Simulation summary

When [Co(C3H4N2)2(H2O)4]3+ (solvent: water) (octahedral, singlet, ligand bound by 2 ring N, protonated at ring N ×2; ligand, in any protonation state: pyrazole) is calculated with B3LYP-D4/C-PCM with no outer waters, the highest harmonic wavenumber is 3769 cm-1. When [Ba(HPO4)(H2O)7] (solvent: water) (distorted dodecahedral, singlet, ligand bound by 1 phosphoryl O, protonated at phosphoryl O; ligand, in any protonation state: phosphate) is calculated with B3LYP-D4/C-PCM with no outer waters, the highest harmonic wavenumber is 3850 cm-1. When [Rh(C5H7O2)(H2O)4]2+ in water (octahedral, singlet, ligand bound by 2 carbonyl O; ligand, in any protonation state: acetylacetonate) is calculated with B3LYP-D4/C-PCM with no outer waters, the highest harmonic wavenumber is 3776 cm-1. We ran B3LYP-D4/C-PCM with no outer waters on [Ge(C4H3O5)(OH)3]2− in water (trigonal bipyramidal, singlet, ligand bound by 1 alcohol O and 1 carboxyl O; ligand, in any protonation state: L-malate) and found that its highest harmonic wavenumber is 3808 cm-1. We ran B3LYP-D4/C-PCM with no outer waters on aqueous [Hg(C2H4NO2)2(H2O)2] (distorted octahedral, singlet, ligand bound by 2 amine N and 2 carboxyl O; ligand, in any protonation state: glycinate) and found that its highest harmonic wavenumber is 3846 cm-1. When [Sc(C4H3O6)(H2O)4] (solvent: water) (distorted capped trigonal prismatic, singlet, ligand bound by 1 alcohol O and 2 carboxyl O, protonated at alcohol O; ligand, in any protonation state: L-tartrate) is calculated with B3LYP-D4/C-PCM with no outer waters, the highest harmonic wavenumber is 3833 cm-1. When [Rh(C2H8N2)(H2O)4]3+ (solvent: water) (octahedral, singlet, ligand bound by 2 amine N; ligand, in any protonation state: ethylenediamine) is calculated with B3LYP-D4/C-PCM with no outer waters, the highest harmonic wavenumber is 3780 cm-1. When [Hf(H3SiO4)2(OH)4]2− in water (octahedral, singlet, ligand bound by 2 O, protonated at O ×6; ligand, in any protonation state: silicate) is calculated with B3LYP-D4/C-PCM with no outer waters, the highest harmonic wavenumber is 3842 cm-1. We ran B3LYP-D4/C-PCM with no outer waters on aqueous [Ni(C6H5N3)2(H2O)4]²⁺ (octahedral, triplet, ligand bound by 2 ring N, protonated at ring N ×2; ligand, in any protonation state: benzotriazole) and found that its highest harmonic wavenumber is 3820 cm-1.